* B2 MnHg: r²SCAN formation energy 0.04 eV per atom [measured: formation enthalpy = -1 kcal/mol, or -0.0217 eV/atom]
* RbNdTe4 (P4/nbm, tetragonal): r2SCAN+rVV10 formation energy -1.15 eV per atom
* Rb2Pd3Se4 (Fddd): r²SCAN formation energy -0.83 eV per atom
* Cu3Nb2O8 (P-1, triclinic): r2SCANh formation energy -1.94 eV per atom
* Zr3N (R-3c, rhombohedral): r²SCAN formation energy -1.02 eV per atom
* Hf4C2N (C2/m, monoclinic): r²SCAN formation energy -1.16 eV per atom
* BaMg26Se27 (Fm-3m, cubic): r2SCANh formation energy -1.51 eV per atom
* TaMoTe4 (Pmn21, orthorhombic): r2SCAN+D4 formation energy -0.36 eV per atom